DFT results

Crystal  System  Theory  Remark  ⁶⁷Zn NMR quadrupolar coupling parameter C_Q [MHz]
non-crystalline InGaZnO$_{4}$ formed by cooling at 270 kelvin per picosecond  Zn atom (bonded to 4 O; 4.00 Å from the defect) at an O vacancy holding two H (charge 0; as two H on metals; the missing O was bonded to 1 In, 1 Ga and 2 Zn; nearest metals Ga at 1.8 Å, Zn at 2.0 Å, In at 2.2 Å, Zn at 2.3 Å and In at 3.6 Å)  LAK on r2SCAN geometries  such values missed their lab check; a learned potential made the glass  21.0